Calculated properties

1. Y2Ga3ScN6 (C2): BEEF-vdW electron effective mass m* 0.47 mₑ
2. Y4ZnAl (P4/mmm): PET-OMat-S (machine-learned potential) VRH shear modulus G 26.05 GPa, Young's modulus (Voigt–Reuss–Hill average) 66.32 GPa, elastic constant C11 73.32 GPa, elastic constant C12 34.33 GPa, elastic constant C13 40.69 GPa, elastic constant C33 60.78 GPa
3. NaScIn2Cl6 (R3), Te substituting for Cl (next to 1 Na and 1 Sc), 1 in 18: HSE06 (remark: doubtful: the run may have ended in a false, metastable or unconverged electronic or spin state) theoretical largest gap near E_F 2.001 eV, total magnetization of the cell 0.000 μ_B, maximum spin magnetic moment on a single atom 0.000 μ_B
4. Ca2ZnNAs (P21/m), (010) surface, 7.6 Å film: r2SCAN ionization potential (IP) 3.90 eV
5. NiC4N2H8O4 (C2/m), sheet, 1 layer: HSE06 harmonic average of the effective mass of holes over crystal directions 0.963 mₑ, maximum spin magnetic moment on a single atom 1.732 μ_B
6. CoFe (P-6m2), manganese-on-iron substitution, sublattice concentration 1/18: PBEsol (remark: doubtful: it relaxed to a cell whose proportions differ from the given one's by over 8%) substitution energy -0.84 eV
7. IrRh (110) surface (Pmmn), 11.0 Å thick film: rev-vdW-DF2 theoretical electronic band gap 0.00 eV
8. Ge9S9AsSe8, nanosheet, mid pair: r2SCAN DOS near E_F (about ±0.4 eV) 0.107 states/eV per atom
9. Ta5Mn4Fe (110) surface (P4/mmm), 8.6 Å thick film: PBEsol net magnetization 0.17 μB per atom
10. Mg2TeO5 (C2/c), neutral magnesium-on-tellurium antisite, 48-site supercell: TM total magnetization of the cell 4 μ_B, maximum spin magnetic moment on a single atom 0.687 μ_B
11. RhPt2Ga2 (P-3m1): HSE12 theoretical electronic band gap 0.00 eV
12. Cu8Si (100) surface (I4/mmm), 11.3 Å thick film: PBEsol work function 4.52 eV
13. MgHfPt14 (P4/mmm), neutral hafnium-on-platinum antisite (site 1 of 5), 32-site supercell: r²SCAN+D3(BJ)-ATM DOS near E_F (about ±0.4 eV) 0.921 states/eV per atom
14. Na4NiTeO6 (P-1): PBEsol maximum spin magnetic moment on a single atom 1.544 μ_B
15. Ti3NbNi4 (I4mm): HSE06 enthalpy of formation -0.26 eV/atom
16. YSc2InN (P4/mmm), neutral yttrium-on-scandium antisite, 30-atom supercell, referenced to the pure elements: PBEsol E_form 0.28 eV
17. Mg3HfTi2Pd6 (Cmmm): r2SCAN enthalpy of formation -0.65 eV/atom
18. Hf2TaNbCr2N6 (C2): HISS (remark: doubtful) average volume per atom 10.6 Å³ per atom
19. SrCa8Mg4 (C2/m), tantalum-on-calcium substitution (14-fold site), sublattice concentration 1/16: PBEsol substitution energy 3.59 eV
20. Cs2WO2F4 (010) surface (C2/m), 6.1 Å thick film: PBEsol surface energy 0.18 J/m2
21. GaP (P42/mnm), (001) surface, 5.8 Å film: HSE06 theoretical electronic band gap 1.25 eV [lab value: bulk GaP (F-43m): band gap = 2.27 eV]
22. Rh4Co (I4/m), neutral cobalt-on-rhodium antisite, 30-site supercell: PBEsol mean outward displacement of first-shell atoms from the defect site -0.027 Å, largest displacement of a host atom 0.040 Å
23. Al2Se3 (P3m1), sheet, 3 layers: HSE06+D3(BJ) (remark: doubtful) work function 7.07 eV
24. MnFe3Ni2 (C2/m), (001) surface, 10.4 Å film: PBEsol (remark: doubtful) net magnetization 1.46 μB per atom